Simulation summary

bcc Fe (Im-3m), (001) surface, 15.6 Å film / PBE+rVV10L (remark: doubtful: it includes the strain energy of another functional's geometry) / surface energy: 3.0 J/m² [expt.: Fe (Im-3m): mean surface energy = 2 J/m² (rounded value)]
beta-MgCl2, Au-on-Mg substitution, 1 in every 9 substituted / PBE+D3(BJ) / lattice constant a: 3.627 Å / lattice constant c: 5.884 Å / mean distance from the doped site to its 6 nearest neighbours: 2.616 Å / change in volume per atom: 2.098 %
ordered In2S2.5Se0.5 (No. 5), (100) surface plane, slab thickness = 19.5 Å / vdW-DF-cx (remark: doubtful: it includes the strain energy of another functional's geometry) / surface energy: 0.6 J/m²
Si-XII, (10-11) surface plane, 19.6 Å layer with hydrogen surface passivation / WC / calculated band gap: 0.0 eV [expt.: bulk Si (cubic, Fd-3m): band gap = 1.12 eV (298 K)]